Formula  Case  Theory  Remark  Shortest Mn-Mn bond length in the cluster [Å]  d<sub>min</sub>(N_surf) [Å]  Q<sub>Bader</sub> of the cluster [e]  Total Hirshfeld spin moment of the cluster [μ_B]  E<sub>adh</sub> (vs. isolated cluster at its as-adsorbed geometry, positive if bound) [eV]
a 2-atom Mn cluster on bare β-Si3N4(0001)  lowest flat-lying form  r2SCAN+rVV10  the flat form may be barely stable, or a saddle; the surface is metastable, as it has a lower form  2.65  1.96  1.71  0.0  7.01